First-principles data

## Al vacancy near the SiO2/polar-Al0.25Ga0.75N interfaces, depth 3.9 Å in Al0.25Ga0.75N, interface 2 = N-polar (000-1) Al0.25Ga0.75N meeting SiO2, 4 N nearest neighbours
HSE06 results
remark: one site in one model; the defect moves or rebonds away from this site; not converged with the cell's size; this method missed its lab check
E(+4/+3) − E_V, with E_V of Al0.25Ga0.75N: 0.02 eV
trap level (+4/+3) below E_C of Al0.25Ga0.75N: 3.70 eV
trap energy E_T − E_V for the +4/+3 transition, with respect to the a-SiO2 valence band: 0.95 eV
separation between the amorphous SiO2 conduction-band edge and the +4/+3 trap level, E_C − E_t: 6.52 eV
E(+3/0) − E_V, with E_V of Al0.25Ga0.75N: 1.05 eV
trap level (+3/0) below E_C of Al0.25Ga0.75N: 2.67 eV